Computed values

## Si(100)-2×1 fully covered by H-Si-Si-H dimers, one impact of a neutral 25 eV Ar atom, incident along the normal, aimed at a point 0.1 Å from the middle of the widest gap between the top atoms, on a line that passes 1.91 Å from Si 1.2 Å below the top and 0.15 Å from Si 2.5 Å below the top, slab at 0 K, depths below the host's highest atom, negative above it
r2SCAN molecular dynamics results
remark: one trajectory, not a mean
E_k(slab) after 1.2 fs: 0.00 eV
E_k(slab) after 7.1 fs: 0.00 eV
E_k(slab) after 13 fs: 0.01 eV
E_k(slab) after 19 fs: 0.01 eV
E_k(slab) after 25.1 fs: 0.05 eV
E_k(slab) after 31.6 fs: 0.50 eV

## clean W(110), one impact of a neutral 25 eV H atom, incident along the normal, aimed at a point 0.1 Å from the highest W atom, on a line that passes 0.10 Å from W at the top and 1.48 Å from W 2.1 Å below the top, slab at 0 K, depths below the host's highest atom, negative above it
r2SCAN molecular dynamics results
remark: one trajectory, not a mean; leaves out the loss to the electrons, which may be larger
E_k(slab) after 5.3 fs: 0.52 eV
E_k(slab) after 6.1 fs: 0.51 eV
E_k(slab) after 46.4 fs: 0.15 eV